Compound & System & Functional & Remark & Result \\
\hline
isolated neutral C–La atom pair & classical trajectories on the repulsive branch of the lowest potential curve found, at the stated c.m. energy & scalar-relativistic MP2 & not checked against measurements; less sure, as one determinant describes the pair poorly & MTCS at 100 eV 2.93 Å²; MTCS at 300 eV 1.70 Å²; MTCS at 1000 eV 0.802 Å²; MTCS at 3000 eV 0.353 Å² \\
a-InGaZnO (In:Ga:Zn = 2:1:1) & O atom (bonded to 1 Ga and 2 Zn at 1.82 to 1.89 Å), pristine, quenched model 2 & r2SCAN & such values missed their lab check; a learned potential made the glass & NQCC C_Q for ¹⁷O 5.32 MHz; electric-field-gradient (EFG) asymmetry η 0.41 \\
initially bare Ag(111), after adsorbing 3.5 I per nm² & 0.86 nm² cell & r2SCAN+rVV10 & - & back bonds broken per computational cell 0.0 \\
NH$_{4}$⁺-assisted cleavage by F⁻ of the Si–O bond in a Si(OSiH$_{3}$)(OH)$_{2}$-OSiH$_{3}$ cluster representing SiO$_{2}$ in water & with 3 extra water molecules treated explicitly, 1 mol L⁻¹ preassembled etchant, via an associative pathway & r2SCAN-D4/SMD//B3LYP-D4 & this method missed its lab check & Gibbs free energy of the reactant complex relative to the separated reactants at 25 °C 6.8 kJ/mol; activation free energy from the separated reactants to the first transition state (Si–F bond formation) at 25 °C 34.0 kJ/mol; relative Gibbs energy of the intermediate adduct (25 °C, separated reactants taken as zero) 20.9 kJ/mol; free energy of the second transition state (Si–O bond breaking) relative to the isolated reactants at 25 °C 57.6 kJ/mol; ΔG(separated reactants → product complex) at 25 °C 20.1 kJ/mol \\
(112) facet of tetragonal WSi$_{2}$, Si-terminated, with adsorbed SiF & supercell area of 1.24 nm² & RPBE//rev-vdW-DF2 & not checked against measurements; lies above a mixture of thinner and denser layers in rev-vdW-DF2; may be far too high, as forms that rebuild the surface were set aside & average formation energy ΔE$_{form}$ per adsorbed species at 6.4 adsorbates/nm², with gaseous HF, SiH$_{4}$ and H$_{2}$ as references -0.91 eV \\
pristine Ru(0001) & reaction Ru(dmpd)2 → C14H21Ru* + H* (by C-H scission; Ru(dmpd)2 = bis(2,4-dimethylpentadienyl)ruthenium), surface cell area 1.01 nm² & r2SCAN+rVV10 & not checked against measurements & adsorbed-product state energy with respect to the isolated reactants (with annealing of the surface) -4.45 eV \\
rutile TiO$_{2}$ & biaxially strained (101) film, ε = -0.5%, space group P21/c & LDA & not checked against measurements & elastic strain energy relative to the stress-free state 1.8 meV per formula unit; mean in-plane stress (positive for tension) -2.0 GPa \\
gaseous MoCp(OH) & name: (cyclopentadienyl)(hydroxo)molybdenum & CCSD(T)//ωB97X-D3(BJ) & not checked against measurements; spin-contaminated & VEA 0.41 eV \\